Calculated properties

A Cl atom (in Cl3W; bonded to W, and to Ru of the surface) of reacted WCl5 (split into Cl3W (on Al and Ru) and 2 × Cl (on Al and Ru)) on clean (110) surface of RuAl (at a coverage of 1.00/nm²) was studied in r2SCAN on r2SCAN+rVV10 geometries (remark: other products may be lower), where its Bader charge of Cl (ground state) equals -0.50 e, its Bader charge of Cl (with the core hole, counting its charge) equals -0.02 e and its adsorbate's gain of Bader electrons with the core hole (which overstates the charge transfer) equals 0.74.

An O atom (bonded to 2 In, 1 Ga and 1 Zn at 1.96 to 2.37 Å) in am-InGaZnO4 (quenched, defect-free, sample ID 5) was studied in LAK on r2SCAN geometries (remark: such values missed their lab check; a learned potential made the glass), where its quadrupole coupling C_Q of ¹⁷O equals 2.66 MHz.

Within DFT-PBEsol, monoclinic (P21/c) ZrO2 with Y on 6.25% of the cation sites and Nb on 6.25% of the cation sites (clamped to the polar phase's (001) plane at 0% biaxial strain, in its own lowest orientation, one quasi-random Zr28Y2Nb2O64 cell) (remark: not checked against measurements) is found to have a shortest edge of the pseudocubic cell of 5.059 Å, a middle edge of the pseudocubic cell of 5.262 Å and a longest edge of the pseudocubic cell of 5.286 Å.

Within LAK on r2SCAN geometries, a Ga atom (bonded to 5 O at 1.88 to 2.04 Å) (the lower in coupling of 2 such) in amorphous In-Ga oxide (In:Ga = 1:1) (defect-free, quenched sample 3) (remark: such values missed their lab check; a learned potential made the glass) is found to have a quadrupole coupling C_Q of ⁷¹Ga of 13.3 MHz.

Within HSE06 on r2SCAN+rVV10 geometries, the 180° wall between polar domains on the (21-30) plane of wurtzite ZnO (stepped IDB* (a kink each 2½ cells), propagating through movement of those kinks, under +5% c-plane biaxial strain) (remark: not checked against measurements; small changes of the gap are unreliable) is found to have a computed band gap (of a single domain, on the supercell's k-mesh) of 2.5 eV, a computed band gap (with the walls, on the supercell's k-mesh) of 2.5 eV, a valence band edge relative to a single domain's of 0.01 eV and a conduction band edge relative to a single domain's of 0.00 eV.

An In atom (neighbours O at 2.11, 2.12, 2.12 and 2.18 Å; nearest metal In at 3.17 Å; 3.79 Å from the defect) at an O vacancy holding one H (charge 0; as H on metal; the missing O was bonded to 1 In, 1 Ga and 1 Zn; nearest metals Zn at 1.9 Å, Ga at 1.9 Å, In at 2.2 Å, Ga at 3.3 Å and Ga at 3.8 Å) in amorphous In-Ga-Zn-O (In:Ga:Zn = 3:2:1) was studied in DFT (r2SCAN) (remark: a learned potential made the glass; this form is never the stable one in HSE06), where its net s spin on the atom (in its PAW sphere) equals 0.060 electrons, its net p spin on the atom (in its PAW sphere) equals 0.040 electrons and its net d spin on the atom (in its PAW sphere) equals 0.009 electrons.

[Ru(C4H5O4)(OH)(H2O)4]⁺ in aqueous solution (octahedral, doublet, ligand bound by 1 carboxyl O, protonated at carboxyl O; ligand, in any protonation state: succinate) was studied in ωB97M-V/SMD//B3LYP-D4 with 12 explicit outer waters, where its total intrinsic atomic orbital charge on the outer waters equals 0.32 e.

Within PBEsol ΔSCF on r2SCAN+rVV10 geometries, an O atom (in C3H11HfO6Ti; bonded to C, Ti and Hf) of the adsorbed product of the step Hf-O-H* + Ti(OMe)4 → Hf-O-Ti(OMe)3* + MeOH (earlier: HfCl4 binds at O-H and loses Cl as HCl, then H2O replaces the grafted group's Cl with OH, releasing HCl (three times)) on hydroxylated α-cristobalite SiO2(101) (single silanols, 4.9 OH/nm²) (at a coverage of 0.61/nm²) (remark: its lab check passed, but had no case like this; the product may have lower forms) is found to have a core-level O 1s binding energy (from the vacuum level of the adsorbate-free surface, calibrated to one measured line) of 538.13 eV and a core-level O 1s binding-energy shift (relative to the substrate's own line) of 0.19 eV.

the gas-phase dissociative ionization e⁻ + C4H2 → CHCC + CH⁺ + 2 e⁻ (parent molecule: butadiyne) was studied in r2SCAN-D4//ωB97X-D3(BJ), where its thermochemical threshold energy at 0 K equals 19.72 eV.

the aqueous conversion of [Ti(C2O4)(OH)2(H2O)2] (distorted octahedral, singlet, ligand bound by 2 carboxyl O) to [Ti(C2O4)(OH)2(H2O)] (trigonal bipyramidal, singlet, ligand bound by 2 carboxyl O) (balanced by liquid water; ligand, in any protonation state: oxalate) was studied in PBE0-D3(BJ)/SMD//B3LYP-D4 with no outer waters (remark: not checked against measurements), where its standard Gibbs energy change at 25 °C equals 11.5 kJ/mol.

Within r2SCAN + Boltzmann transport with a constant mean free path, Ca5Au4 in P21/c (r2SCAN cell and atomic positions, with b > a > c) (remark: not checked against measurements) is found to have a transverse orbital magnetoresistance Δρ/ρ (averaged over three axes, with field times mean free path at 100 T nm) of 4.9 %, a transverse orbital magnetoresistance Δρ/ρ (averaged over three axes, with field times mean free path at 1000 T nm) of 94 %, a longitudinal orbital magnetoresistance Δρ/ρ (averaged over three axes, with field times mean free path at 100 T nm) of 3.0 % and a longitudinal orbital magnetoresistance Δρ/ρ (averaged over three axes, with field times mean free path at 1000 T nm) of 39 %.

Within harmonic transition-state theory on RPBE//rev-vdW-DF2, the reaction RuO(PhEt)* → RuO* + PhEt* on Ru(10-11) (PhEt: ethylbenzene) is found to have a log10 of the forward rate constant in s⁻¹ (200 °C) of 11.5, a log10 of the forward rate constant in s⁻¹ (300 °C) of 11.8, a log10 of the forward rate constant in s⁻¹ (400 °C) of 11.9 and a log10 of the backward rate constant in s⁻¹ (300 °C, per site at unit coverages) of 8.9.

V_O near the a-HfO2/a-InGaZn4O7 interface (0.6 Å into the amorphous InGaZn4O7 from interface 1, total charge 0, reaction: the O vacancy + H2 → 2 H on its cations) was studied in r2SCAN+rVV10 (remark: one path at one site in one model; the H2 is bound to the site; the products have a lower arrangement; not checked against measurements), where its energy of the final state relative to the neutral site alone and H2 in the gas equals -0.27 eV.

Within r2SCAN with HSE06 band edges, a substitutional P impurity at the F site in rutile magnesium fluoride (under the most favourable growth conditions for the dopant, Δμ_P = -0.18 eV and Δμ_F = -5.14 eV relative to the elemental phases) (remark: not checked against measurements) is found to have a formation energy with Fermi level at valence band top (charge +1) of 0.34 eV, a formation energy with Fermi level at valence band top (charge 0) of 5.33 eV, a formation energy with Fermi level at valence band top (charge -1) of 12.02 eV, a formation energy with Fermi level at valence band top (charge -2) of 19.87 eV and a formation energy with Fermi level in mid gap of 5.08 eV.

the gas-phase reaction SiEtF3 → SiEtF2 + F was studied in a collision-limit estimate on ωB97M(2)//PBE0-D3(BJ) (remark: not checked against measurements), where its log10 of an upper bound on the high-pressure rate constant in s⁻¹ (200 °C) equals -57.4, its log10 of an upper bound on the high-pressure rate constant in s⁻¹ (300 °C) equals -44.4 and its log10 of an upper bound on the high-pressure rate constant in s⁻¹ (400 °C) equals -35.2.

Within DFT-PBEsol, the asymmetric Σ75 grain boundary (3 -4 0)/(2 -11 10) (52.2°) of Rh (fcc) with C at the interface (energetically lowest configuration sampled, 3.69 solute atoms per square nanometre) (remark: not checked against measurements) is found to have a segregation energy from its most stable site in bulk Rh (negative if bound) (mean per solute atom) of -0.71 eV.

Cl-precovered Mo(110) (8.9 Cl per nm²) with adsorbed HCOOH (surface cell area 1.12 nm²) was studied in RPBE//rev-vdW-DF2 (remark: the same calculation in rev-vdW-DF2 missed its lab check on clean surfaces), where its adsorption energy (negative if bound) equals 0.09 eV.

A Hf atom (in C9H24HfN3; bonded to 3 N, and to 2 Ge of the surface) of the adsorbed product of the step Hf(NEtMe)4 → Hf(NEtMe)3* + NEtMe* on bare Ge(100), with buckled dimers (p(2×2)) (coverage 0.78 per nm²) was studied in r2SCAN ΔSCF on r2SCAN+rVV10 geometries (remark: not checked against measurements; the product may have lower forms; less sure for a transition metal in a compound), where its initial-state part of the Hf 4f7/2 shift (relative to Hf bonded to 4 N in gaseous Hf(NEtMe)4) equals 2.93 eV.

the gas-phase DEA reaction ZrHCl2 + e⁻ → ZrCl2 + H⁻ was studied in PBE0-D3(BJ)//ωB97X-D3(BJ) (remark: not checked against measurements), where its thermochemical threshold energy at 0 K equals 2.37 eV.

An O atom (bonded to 3 In and 1 Zn; to 2 In and 1 Zn without the defect; 3.61 Å from the defect) at interstitial H (charge -1; as a hydroxyl; nearest metals Ga at 2.4 Å, In at 2.7 Å, In at 2.7 Å, In at 2.8 Å and In at 2.8 Å) in amorphous In-Ga-Zn-O (In:Ga:Zn = 2:1:1) was studied in DFT (r2SCAN) (remark: such values missed their lab check; a learned potential made the glass; metals trap two of the electrons, and in HSE06 such forms are almost never as stable as charge +1), where its quadrupole coupling C_Q of ¹⁷O equals 3.74 MHz and its field-gradient asymmetry η equals 0.34.

Within DFT (LDA), t-phase Hf0.5Zr0.5O2 (space group P42/nmc) with 12.5 cation% Y and 12.5 cation% Ta (fully relaxed Hf12Zr12Y4Ta4O64 supercell, one special quasi-random structure) (remark: the same calculation in r2SCAN+rVV10 missed its lab check) is found to have a mean static permittivity (at fixed strain) of 34.2, a lowest principal static permittivity (at fixed strain) of 24.8, a middle principal static permittivity (at fixed strain) of 38.0 and a highest principal static permittivity (at fixed strain) of 39.6.

polar Pca2₁ orthorhombic Hf0.5Zr0.5O2 ((001) thin film under -3% biaxial strain, one quasirandom Hf16Zr16O64 supercell) was studied in DFT (r2SCAN) (remark: not checked against measurements), where its lattice constant a equals 5.109 Å, its lattice constant b equals 4.899 Å and its lattice constant c equals 5.182 Å.

The reaction [C2H3O2]* + Mo(CO)6 → [C2H3O2]Mo(CO)5* + CO at a full inhibitor layer of acetic acid (bound by AcOH → C2H3O2* + ½ H2; 7.4 per nm²), less one molecule per cell, on clean (110) surface of tungsten (1.48 nm² supercell) was studied in r2SCAN+rVV10, where its Bader charge of the reacting O atom at the transition state equals -1.26 e, its Bader charge of the reacting Mo atom at the transition state equals 1.49 e and its Bader charge of the reacting C atom at the transition state equals 1.12 e.

The etch step (*Si)GeCl3 + Cl(g) → *Si• + GeCl4(g) (Cl• breaking the last Ge-Si back bond, from the Ge side) on Si(111) whose top-layer Si atoms each carry one H (1.15 nm² surface cell) was studied in HSE06-D3(BJ)//r2SCAN+rVV10 with a CCSD(T) cluster correction (remark: not checked against measurements; its electronic state is in doubt), where its desorption energy of the gaseous product equals 0.44 eV.